Computed values

LiH2SI (Pmma) by r2SCAN+rVV10 → calculated band gap 4.04 eV
Ti4FeAl2O (P-3m1) by DFT-r2SCAN → Fe magnetic moment 2.06 μB